Computed values

According to r2SCAN+U shifted to the HSE06 gap, Li3Fe(BO3)2 in P-1 has a refractive index at 589 nm at 38° to the c axis of 1.65, a RI at 589 nm (vibration direction 50° from b) of 1.76 and a refractive index at 589 nm in a direction 22° from the a axis of 1.79. According to r2SCAN+rVV10 shifted to the HSE06 gap, Sb2OF8 in P2/c has a n_b(589 nm) of 1.54, a refractive index at 589 nm at 47° to the c axis of 1.54 and a refractive index at 589 nm in a direction 31° from the a axis of 1.59. According to r2SCAN+U shifted to the HSE06 gap, Fr3Ce(PO4)2 in P-3m1 has a n_o(589 nm) of 1.70 and a n (E ∥ c, λ = 589 nm) of 1.68. At the r2SCAN shifted to the HSE06 gap level, KHSi2O5 in Pnma shows a n (E ∥ a, λ = 589 nm) of 1.54, a n_b(589 nm) of 1.50 and a n (E ∥ c, λ = 589 nm) of 1.51. Measurements on KHSi2O5 (orthorhombic) find a refractive index of 1.53 (at 589 nm, single value) and a refractive index of 1.53 (anisotropic crystal). According to r2SCAN+rVV10 shifted to the HSE06 gap, C4H10N14O3 in P-1 has a refractive index at 589 nm in a direction 21° from the a axis of 1.59, a RI at 589 nm (vibration direction 28° from b) of 1.92 and a refractive index at 589 nm at 36° to the c axis of 1.98. At the r2SCAN shifted to the HSE06 gap level, SrTi4(AsO4)6 in R-3 shows a n_o(589 nm) of 1.90 and a n (E ∥ c, λ = 589 nm) of 1.91. According to r2SCAN+rVV10 shifted to the HSE06 gap, C22H12S4 in C2/c has a refractive index at 589 nm at 7° to the c axis of 1.78, a n_b(589 nm) of 2.42 and a principal refractive index at 589 nm (axis close to the bc-plane normal) of 4.52. According to r2SCAN shifted to the HSE06 gap + SOC, Ag3BiSe3 in R-3 has a n_o(589 nm) of 3.36 and a n (E ∥ c, λ = 589 nm) of 4.07. At the r2SCAN shifted to the HSE06 gap level, Na6AmO6 in R-3 shows a n_o(589 nm) of 1.93 and a n (E ∥ c, λ = 589 nm) of 1.92. According to r2SCAN shifted to the HSE06 gap, Gd5O4(TeO3)2I3 in C2/m has an index of refraction at 589 nm for light polarized perpendicular to the ab-plane of 2.19, a n_b(589 nm) of 2.25 and a n (E ∥ a, λ = 589 nm) of 2.28. According to r2SCAN+rVV10 shifted to the HSE06 gap, TiS2Cl2 in C2/m has a refractive index at 589 nm at 17° to the c axis of 2.50, a refractive index at 589 nm in a direction 40° from the a axis of 2.68 and a n_b(589 nm) of 2.79. According to r2SCAN+rVV10 shifted to the HSE06 gap, C3H5CuIN3S in P21/c has a n_b(589 nm) of 1.85, a refractive index at 589 nm in a direction 7° from the a axis of 1.90 and a n (λ = 589 nm, E nearly ⊥ ab) of 2.12. According to r2SCAN+rVV10 shifted to the HSE06 gap, CuInHfTe3 in Cmcm has a n (E ∥ a, λ = 589 nm) of 4.38, a n_b(589 nm) of 4.58 and a n (E ∥ c, λ = 589 nm) of 5.21. At the r2SCAN+rVV10 shifted to the HSE06 gap level, C11H10AgN3O3 in P2/c shows a n_b(589 nm) of 1.78, a refractive index at 589 nm in a direction 12° from the a axis of 1.85 and a refractive index at 589 nm at 16° to the c axis of 1.92. At the r2SCAN shifted to the HSE06 gap level, NaCmNb4O12 in I4/mmm shows a n_o(589 nm) of 2.33 and a n (E ∥ c, λ = 589 nm) of 2.34. According to r2SCAN+rVV10 shifted to the HSE06 gap, C8H6F3N5O2 in P-1 has a RI at 589 nm (vibration direction 50° from b) of 1.45, a RI at 589 nm (vibration direction 40° from b) of 1.79 and a refractive index at 589 nm at 44° to the c axis of 1.95. At the r2SCAN shifted to the HSE06 gap level, Rb3PaO4 in P2/c shows a refractive index at 589 nm in a direction 12° from the a axis of 1.78, a n_b(589 nm) of 1.83 and a refractive index at 589 nm at 31° to the c axis of 1.84. According to r2SCAN+rVV10 shifted to the HSE06 gap, Sc2GeAt2 in R-3m has a n_o(589 nm) of 1.85 and a n (E ∥ c, λ = 589 nm) of 3.55. According to r2SCAN shifted to the HSE06 gap, YClF2 in Cmcm has a n (E ∥ a, λ = 589 nm) of 1.75, a n_b(589 nm) of 1.80 and a n (E ∥ c, λ = 589 nm) of 1.69. According to r2SCAN+rVV10 shifted to the HSE06 gap, K2Sc2UTe6 in C2/m has an index of refraction at 589 nm for light polarized perpendicular to the ab-plane of 2.55, a RI at 589 nm (vibration direction 35° from b) of 3.26 and a refractive index at 589 nm in a direction 35° from the a axis of 3.29. According to r2SCAN shifted to the HSE06 gap, ordered Mg0.5Zn0.5S in R3m has a n_o(589 nm) of 2.20 and a n (E ∥ c, λ = 589 nm) of 2.18. At the r2SCAN+rVV10 shifted to the HSE06 gap level, C12H10ClNO2Ru in P-1 shows a RI (589 nm, ⊥ bc plane) of 1.80, a RI at 589 nm (vibration direction 45° from b) of 1.95 and a refractive index at 589 nm at 30° to the c axis of 2.10. At the r2SCAN shifted to the HSE06 gap level, RbBC4N4 in I4_1/a shows a n_o(589 nm) of 1.57 and a n (E ∥ c, λ = 589 nm) of 1.55. At the r2SCAN shifted to the HSE06 gap level, wurtzite ZnSe shows a n_o(589 nm) of 2.60 and a n (E ∥ c, λ = 589 nm) of 2.62. Experiment gives ZnSe (F-43m) a refractive index of 2.41 (infrared). Experiment gives ZnSe (cubic, F-43m) a refractive index of 2.6 (single crystal, at 633 nm).